* TiVS4 (C2/m): r2SCAN+rVV10 nearest neighbours (V–S) 2.37 Å, nearest neighbours (Ti–S) 2.40 Å
* EuKPS4 (Pnma, No. 62): r2SCAN+rVV10 magnetisation 0.46 T
* MnRh4Ga3 (Pmmm): DFT-r2SCAN plasma frequency 3.79 eV, rms Fermi velocity 6.17 ×10⁵ m/s, resistivity times mean free path 23.5 ×10⁻¹⁶ Ω m², lowest plasma frequency 3.56 eV, highest plasma frequency 3.99 eV, resistivity times mean free path along best axis 21.0 ×10⁻¹⁶ Ω m²
* Cu2CaF8 (I422, No. 97): DFT-r2SCAN volume 13.2 Å³ per atom
* InCeOSe2 (P4/nmm, No. 129): DFT-r2SCAN states at the Fermi level 0.62 per eV per atom
* SnCuPd4 (C2/m, No. 12): DFT-r2SCAN interband ε2 (0.5 eV) 44, interband ε2 (0.75 eV) 37, interband ε2 (1 eV) 28, interband ε2 (1.25 eV) 23, interband ε2 (1.5 eV) 20, interband ε2 (2 eV) 14
* UAu2Rb2Te4 (C2/m, No. 12): DFT-HSE06 theoretical band gap 1.35 eV
* CuSrAs (P6_3/mmc, No. 194): DFT-HSE06 theoretical least direct gap 0.89 eV, theoretical band gap with spin-orbit coupling 0.50 eV